compound, case, method, remark, "ΔEB(F 1s) vs. Hhfac(g) (F bound to C, 1.34 Å from its heavy neighbor) [eV]", "final-state (screening) part of the F 1s shift (relative to F bonded to C in gaseous Hhfac, 1.34 Å from its heavy neighbour) [eV]"
(0001)-oriented α-Al2O3 with its surface hydroxylated to 15.3 bridging OH per nm², "F atom (in a molecule with no bond to the surface; bonded to C; one of 6 alike) of intact adsorbed hexafluoroacetylacetone (enol), adsorbed at an areal density of 0.73/nm²", r²SCAN ΔSCF on r²SCAN+rVV10 geometries, "not checked against measurements; at best metastable, as a reacted form is lower; less sure, as electrons probably drifted into a level that the hole pulls down", -1.13, -0.83